DFT results

CaIr2SiP [I4mm], lattice parameters set to CaCo2SiP values
functional: optB88-vdW
D(E) averaged from about 0.2 eV below to about 0.2 eV above EF: 0.335 states/eV per atom

Ir2AsPO8 [Imm2]
functional: DFT-HSE06
remark: doubtful: it includes the strain energy of another functional's geometry
formation energy: -1.1 eV/atom

KGa2F7 [Cmmm], lattice parameters set to KSc2F7 values
functional: DFT-r2SCAN
low-frequency dielectric constant: 50

ordered HgS0.2Se0.2Te0.6 [R3m], [0001] axis strained uniaxially by +1%
functional: DFT-r2SCAN
lowest optical phonon frequency at Γ (imaginary shown as negative): 13.72 cm⁻¹

ScNiCoIn [F-43m]
functional: DFT-r2SCAN
remark: without LO-TO splitting
top zone-centre optical mode: 256 cm⁻¹

ordered InP0.25Sb0.75 [P-4m2]
functional: PET-OMat-S+D3(BJ) (machine-learned potential)
formation energy: 0.0 eV/atom

Hf3VN4 [P-6m2]
functional: DFT (LDA)
formation energy: -1.8 eV/atom

magnesium hexafluorotitanate [Fm-3m]
functional: PET-MAD-S 1.6+D3(BJ) (machine-learned potential)
cell volume per atom: 14 Å³ per atom

chlorine monofluoride [P2_1/c], at p = 3 GPa
functional: DD-r2SCANH
theoretical band gap: 5.7 eV

In3Ga5P8 [P3m1]
functional: DFT-PBEsol
remark: doubtful
mean clamped-ion dielectric constant: 10.71
Tr(κL)/3 at room temperature: 29.53 W m⁻¹ K⁻¹
lattice thermal conductivity perpendicular to the c axis at room temperature: 34.36 W m⁻¹ K⁻¹
lattice contribution to the c-axis thermal conductivity at room temperature: 19.86 W m⁻¹ K⁻¹
average κL at room temperature (isotopically pure): 30.45 W m⁻¹ K⁻¹
long-wavelength refractive index n∞ averaged over polarisation directions: 3.272

epsilon-iron monosilicide, +3% (001) biaxial strain
functional: DFT-HSE06
cell volume per atom: 11 Å³ per atom

chalcopyrite zinc silicon arsenide, at p = 1 GPa
functional: DFT-PBEsol
remark: doubtful
low-frequency dielectric constant: 14

BaZn2AlGe [Fmm2]
functional: DFT-HSE06
theoretical band gap: 0.0 eV

Al2SiO5 [Cmcm]
functional: DFT-r2SCAN
length of lattice vector a: 3.530 Å
lattice parameter b: 9.182 Å
lattice parameter c: 9.083 Å
density ρ: 3.656 g cm⁻³
⟨dNN⟩: 1.774 Å
avg. distance from Si to its 6 NNs: 1.799 Å
lab value: Al2SiO5 (β): density = 3.25 g/cm³

MgBe2F6 [P-31m]
functional: PET-MAD-S 1.6+D3(BJ) (machine-learned potential)
VRH shear modulus G: 73.17 GPa
E_Hill: 185.5 GPa
elastic stiffness constant C11: 257.4 GPa
elastic stiffness constant C12: 100.9 GPa
elastic stiffness constant C13: 70.81 GPa
elastic stiffness constant C33: 209.5 GPa

Hg2Tl4ClF3 [C222]
functional: DFT-r2SCAN
avg. distance from Cl to its 4 NNs: 2.839 Å

Y2Pt2Zn [Immm]
functional: DFT-r2SCAN
electron-phonon interaction constant lambda: 0.410
electron MFP at room temperature: 5.856 nm

YZrCu2Al2 [P-6m2], lattice parameters set to YZrCu2Ga2 values
functional: r2SCAN+SOC
D(E) averaged from about 0.2 eV below to about 0.2 eV above EF: 0.817 states/eV per atom

Ti4Zn [I4/mmm], -1.2% (100) biaxial strain
functional: DFT-HSE06
D(E) averaged from about 0.2 eV below to about 0.2 eV above EF: 0.733 states/eV per atom
energy relative to the unstrained structure: 3.756 meV atom⁻¹
average of the two in-plane principal stresses (tension taken as positive): -3.193 GPa

In4Sb3N [P-43m]
functional: TASK
theoretical band gap: 0.0 eV

MnRu2Bi [Fm-3m]
functional: DFT-PBEsol
cell volume per atom: 16 Å³ per atom

ZnPtSn [F-43m]
functional: DFT (LDA)
remark: without LO-TO splitting
top zone-centre optical mode: 169 cm⁻¹

WPtCd [P4/nmm], +1.5% biaxial strain in the (001) plane
functional: DFT-HSE06
theoretical band gap: 0.0 eV

ordered Zn0.2Cd0.8S0.4Se0.6 [R3m]
functional: PET-MAD-S 1.6 (machine-learned potential)
remark: without LO-TO splitting
top zone-centre optical mode: 294 cm⁻¹